When the clean Au(111) surface (0.87 nm^2 surface supercell) is calculated with r2SCAN+rVV10, the work function Φ is 5.27 eV. When a freestanding 1.17 nm (10-10) film of intermetallic Pd2Al3 [P-3m1, trigonal] (10-atomic-layer slab with two Al-terminated surfaces) is calculated with PBEsol on rescaled r2SCAN geometries (remark: this method missed its lab check on elements' work functions), the work function is 4.03 eV. When a free-standing 0.58 nm diameter [111] nanowire of ScAl [Pm-3m] (8 atoms per repeat, as Al4Sc4) is calculated with RPBE on rescaled r2SCAN geometries (remark: this method missed its lab check on elements' work functions; partly reconstructed from the ideal cut), the work function is 2.98 eV. We ran RPBE on rescaled r2SCAN geometries on a freestanding 1.24 nm (111) film of titanium disilicide [Fddd, orthorhombic] (cell setting a shortest and c longest, 20 layers thick, Si termination top and bottom with the cut 0.28 Å above the next Si layer, ordered adsorbed F at 4.4 nm⁻² on the top side only) (remark: this method missed its lab check on elements' work functions) and found that its average work function of the top and bottom surfaces is 5.03 eV. When Ni2Al3(10-11)-Al surface carrying an atomic P adlayer (cell cross-section 1.21 nm^2) is calculated with rev-vdW-DF2, the Φ at 5.0 adsorbates per nm² is 5.08 eV, the Bader net charge per adsorbed species (mean) at 5.0/nm² is -1.90 e, the Φ at 6.6 adsorbates per nm² is 5.26 eV, the Bader net charge per adsorbed species (mean) at 6.6/nm² is -1.66 e, the Φ at 8.3 adsorbates per nm² is 5.18 eV and the Bader net charge per adsorbed species (mean) at 8.3/nm² is -1.41 e. We ran r²SCAN on a free-standing 1.14 nm thick (110) film of WSi2 [I4/mmm] (5 atomic layers, with 5.6 F atoms/nm² adsorbed in an ordered layer on the top face) (remark: this method missed its lab check on elements' work functions; magnetic here, unlike the bulk, perhaps spuriously) and found that its average work function of the top and bottom surfaces is 5.19 eV. When a free-standing 1.24 nm thick (111) film of Cu [Fm-3m] (6 atomic layers, with 9 Cl atoms/nm² adsorbed in an ordered layer on the top face) is calculated with RPBE on rescaled r2SCAN geometries (remark: this method missed its lab check on elements' work functions), the average work function of the top and bottom surfaces is 4.98 eV. We ran r²SCAN on a free-standing 1.11 nm thick (001) film of NiSi [Pnma] (16 atomic layers, both faces Si-terminated and cut 0.59 Å above the next Ni layer, with 5.9 N atoms/nm² adsorbed in an ordered layer on the top face) (remark: this method missed its lab check on elements' work functions) and found that its average work function of the top and bottom surfaces is 4.65 eV. When an adlayer of dmap on Al-terminated NiAl(100) (1.49 nm² cell, dmap: 1-dimethylamino-2-propoxide) is calculated with rev-vdW-DF2, the Φ at 2.7 adsorbates per nm² is 2.10 eV, the Bader net charge per adsorbed species (mean) at 2.7/nm² is -1.06 e, the Φ at 3.3 adsorbates per nm² is 2.72 eV, the Bader net charge per adsorbed species (mean) at 3.3/nm² is -0.97 e, the Φ at 4.0 adsorbates per nm² is 2.52 eV and the Bader net charge per adsorbed species (mean) at 4.0/nm² is -0.97 e. When F/Rh(111) with 5.4 F atoms nm⁻² adsorbed on the originally clean surface (0.75 nm^2 surface supercell) is calculated with rev-vdW-DF2//r2SCAN+rVV10 (remark: r2SCAN+rVV10 missed its lab check on level shifts; r2SCAN+rVV10's magnetism here may be an artefact), the work function Φ is 6.38 eV and the change in work function from the unmodified surface is 0.93 eV. We ran RPBE//r2SCAN+rVV10 on F/Ru(10-10) with 17.4 F atoms nm⁻² adsorbed on the originally clean surface (0.92 nm^2 surface supercell) (remark: a rebuilt layer, which a real surface needn't reach; its electronic state is in doubt; r2SCAN+rVV10 missed its lab check on level shifts; r2SCAN+rVV10's magnetism here may be an artefact) and found that its work function Φ is 7.11 eV and its change in work function from the unmodified surface is 2.54 eV. When a free-standing [110] nanowire (d = 1.19 nm) of intermetallic Al2Sc [Fd-3m, cubic] (33-atom Al22Sc11 repeat unit) is calculated with r²SCAN (remark: this method missed its lab check on elements' work functions; magnetic here, unlike the bulk, perhaps spuriously), the work function is 3.91 eV. We ran RPBE on rescaled r2SCAN geometries on a free-standing [110] nanowire (d = 0.48 nm) of intermetallic Al3Hf [I4/mmm, tetragonal] (D0₂₂ structure, 6 atoms per repeat, Al4Hf2) (remark: this method missed its lab check on elements' work functions; partly reconstructed from the ideal cut) and found that its work function is 3.96 eV. We ran PBEsol on rescaled r2SCAN geometries on a freestanding 0.75 nm (101) film of copper dialuminide [I4/mcm, tetragonal] (12-atomic-layer slab, Al-terminated on both sides, unrelaxed spacing of 0.34 Å to the subsurface Cu layer, ordered Cl adlayer of 4.3 atoms/nm² on the top surface) (remark: this method missed its lab check on elements' work functions) and found that its average work function of the top and bottom surfaces is 4.61 eV. We ran r2SCAN+rVV10 on initially bare Nb(110), after adsorbing 19.6 H per nm² (0.92 nm² cell) (remark: this method missed its lab check on level shifts) and found that its work function Φ is 4.37 eV and its change in work function from the unmodified surface is -0.32 eV. We ran PBEsol on a free-standing [111] nanowire (d = 1.47 nm) of cobalt monoaluminide [Pm-3m, cubic] (74-atom Al37Co37 repeat unit) (remark: this method missed its lab check on elements' work functions) and found that its work function is 4.75 eV. When a free-standing 0.75 nm diameter [100] nanowire of Ru2Al3 [I4/mmm] (10 atoms per repeat, as Al6Ru4) is calculated with RPBE on rescaled r2SCAN geometries (remark: this method missed its lab check on elements' work functions), the work function is 4.10 eV. We ran PBEsol on rescaled r2SCAN geometries on a freestanding 3.04 nm (112) film of tantalum monophosphide [I41md, tetragonal] (thickness: 28 atomic layers, surfaces: nonequivalent, top termination: Ta) (remark: this method missed its lab check on elements' work functions) and found that its average work function of the top and bottom surfaces is 4.22 eV.